crystal  system  theory  remark  result
(111) face of bare copper  ordered monolayer of the carboxylic acid C12H24O2 (R-COOH → RCOO* + ½ H2, R = undecyl), surface density 4.55 molecules per nm², 1 in each cell  rev-vdW-DF2  this kind of calculation missed its lab check; such changes were mostly too negative  work function shift relative to the uncoated surface -1.07 eV
(110) face of bare molybdenum  ordered monolayer of the phosphonic acid C12H27O3P (R-PO(OH)2 → RPO3H* + ½ H2, R = dodecyl), surface density 4.09 molecules per nm², 2 in each cell  optB88-vdW on rev-vdW-DF2 geometries  this kind of calculation missed its lab check; such changes were mostly too negative; noisy by about 0.05 eV  work function shift relative to the uncoated surface -2.51 eV
bare α-Al2O3(0001)  ordered monolayer of the phosphonic acid C11H23O3P (R-PO(OH)2 → RPO3H* + H*, R = undec-10-enyl, H* on a surface anion), 3.41 molecules per nm², 2 per cell  rev-vdW-DF2  this kind of calculation missed its lab check; such changes were mostly too negative; protons moved, so the layer isn't quite the equation's product; includes a rearrangement of the surface  coating-induced work function change Δφ from the vacuum level shift under flat-band conditions 0.66 eV
bare anatase TiO2(101)  ordered monolayer of the thiol C8H18S (R-SH → RS* + H*, R = octyl, H* on a surface anion), 2.58 molecules per nm², 1 per cell  BEEF-vdW on rev-vdW-DF2 geometries  this kind of calculation missed its lab check; such changes were mostly too negative; protons moved, so the layer isn't quite the equation's product  coating-induced work function change Δφ from the vacuum level shift under flat-band conditions -1.29 eV
bare monoclinic HfO2(-111)  ordered monolayer of the phosphonic acid C6H7O3P (R-PO(OH)2 → RPO3H* + H*, R = phenyl, H* on a surface anion), 2.29 molecules per nm², 1 per cell  rev-vdW-DF2  this kind of calculation missed its lab check; such changes were mostly too negative; protons moved, so the layer isn't quite the equation's product  coating-induced work function change Δφ from the vacuum level shift under flat-band conditions -1.42 eV
(0001) face of bare cobalt  ordered monolayer of the sulfonic acid C4H10O3S (R-SO3H → RSO3* + ½ H2, R = butyl), surface density 3.17 molecules per nm², 1 in each cell  optB88-vdW on rev-vdW-DF2 geometries  this kind of calculation missed its lab check; such changes were mostly too negative; noisy by about 0.05 eV  work function shift relative to the uncoated surface -2.06 eV
α-quartz SiO2(0001) with 9.7 geminal silanols per nm²  ordered monolayer of the silanetriol C11H26O4Si (O-H* + R-Si(OH)3 → O-Si(OH)2R* + H2O, R = 11-hydroxyundecyl), 4.87 molecules per nm², 1 per cell  BEEF-vdW on rev-vdW-DF2 geometries  this kind of calculation missed its lab check; such changes were mostly too negative; the silanes aren't cross-linked; includes a rearrangement of the surface  coating-induced work function change Δφ from the vacuum level shift under flat-band conditions -0.90 eV
(110) face of bare tungsten  ordered monolayer of the carboxylic acid C19H38O2 (R-COOH → RCOO* + ½ H2, R = octadecyl), surface density 4.04 molecules per nm², 2 in each cell  optB88-vdW on rev-vdW-DF2 geometries  this kind of calculation missed its lab check; such changes were mostly too negative; noisy by about 0.05 eV  work function shift relative to the uncoated surface -1.96 eV
unmodified Cu2O (111) surface  ordered monolayer of the alcohol C18H38O (R-OH → RO* + H*, R = octadecyl, H* on a surface anion), surface density 4.84 molecules per nm², 3 in each cell  optB88-vdW on rev-vdW-DF2 geometries  this kind of calculation missed its lab check; such changes were mostly too negative; a non-stoichiometric surface may be more stable; not every molecule is bonded to the surface; protons moved, so the layer isn't quite the equation's product; includes a rearrangement of the surface  coating-induced work function change Δφ from the vacuum level shift under flat-band conditions -2.06 eV
unmodified TiN (100) surface  ordered monolayer of the thiol C2H6S (R-SH → RS* + ½ H2, R = ethyl), surface density 4.48 molecules per nm², 2 in each cell  optB88-vdW on rev-vdW-DF2 geometries  this kind of calculation missed its lab check; such changes were mostly too negative; noisy by about 0.05 eV  work function shift relative to the uncoated surface 0.94 eV
(0001) face of bare ruthenium  ordered monolayer of the thiol C11H24S (R-SH → RS* + ½ H2, R = undecyl), surface density 3.97 molecules per nm², 1 in each cell  rev-vdW-DF2  this kind of calculation missed its lab check; such changes were mostly too negative  work function shift relative to the uncoated surface -2.16 eV